DFT results

Formula  Space group  Case  Functional  Calculated band-gap energy [eV]
Mg2CdSc6In3  C2/m  -  HISS  0.0
CaTeO4  P2/c  -  evGW0@PBEsol  4.7
ScIn2AlN4  Cmmm  at 3 GPa  RS-DDH  2.1
Zr2Ti2Ru  R-3m, rhombohedral  -  SCAN+rVV10  0.0
WCo3Al2  P4/mmm, tetragonal  -1.5% biaxial strain in the (001) plane  r²SCAN  0.0
TiMo2TaSi4  Pmm2  +3% uniaxial strain along [010]  r²SCAN  0.0
ZrSn2S3Se3  P3m1, trigonal  -  B1WC  1.3
Cd2SeS  P3m1, trigonal  2 + 2 superlattice  GGA-PBEsol  0.6
Mg4IrAuIn2  P-6m2, hexagonal  -  HSE06  0.0
Hf4ZnSnN2  P-6m2, hexagonal  -  HSEsol  0.0
SrZnPtO4  P2/m, monoclinic  -  HSE06  3.3
Ru8Ga  I4/mmm, tetragonal  -  HSE06  0.0
spinel ZnGa2O4  Fd-3m  at 6 GPa  HSE06  4.6
strontium peroxide (SrO2)  Cmcm, orthorhombic  +1.5% uniaxial strain along [001]  evGW@r2SCAN  6.4
CdPbSSe  R3m, rhombohedral  -  r2SCAN+SOC  1.0
GeSi3  P2/m  -  HSE06  1.0